DFT results

Sr6SbAs2Br3 (space group C2/m, monoclinic)
functional: PBEsol
vL (polycrystal): 3.408 km/s
polycrystalline transverse sound velocity: 1.963 km/s
elastic Debye temperature θD: 202.0 K

Na2H2ClF3 (space group Pm, monoclinic), under biaxial strain of +3% in the (001) plane
functional: HSE06
remark: without LO-TO splitting
highest Γ-point phonon frequency: 2520 cm-1

HfPt2Se6 (space group P-3m1, trigonal), P = 8 GPa
functional: WC
mean density of states in a window of roughly ±0.2 eV centred on EF: 0.155 states/eV per atom

ZrW2O8 (space group P-3m1)
functional: LDA
computed bandgap energy: 3.45 eV
experiment: ZrW2O8 (P213): band gap 4.0 eV (powder)

Mo2Si (space group P-31m)
functional: PBEsol
remark: without LO-TO splitting
highest Γ-point phonon frequency: 457 cm-1

ordered CaLaAl1.5Ga0.5Si2 (space group Cm, monoclinic)
functional: HSE06
mean density of states in a window of roughly ±0.4 eV centred on EF: 0.347 states/eV per atom
enthalpy of mixing ΔH_mix from the P-3m1 end members CaLaAl2Si2 and CaLaGa2Si2: 0.900 meV atom⁻¹

K2TiNbO6 (space group Fm-3m, cubic)
functional: SCAN
mean density of states in a window of roughly ±0.2 eV centred on EF: 0.477 states/eV per atom

Ti2Pd2Cu2InAl (space group P-4m2)
functional: HSE06
formation energy per atom: -0.55 eV per atom

Cu2CdSiSe2Te2 (space group Fmm2, orthorhombic)
functional: r2SCAN
harmonic average of the effective mass of holes over crystal directions: 0.276 m₀

Al2TeSe4 (space group I4/m, tetragonal), under uniaxial strain of -3% in the [110] direction
functional: DD-RSH-CAM
computed bandgap energy: 2.34 eV

Ca2AsI (space group R3m)
functional: r2SCAN
formation energy per atom: -1.65 eV per atom

NaScCuAgCl6 (space group R3)
functional: AM05
atomic volume: 22.8 Å^3/atom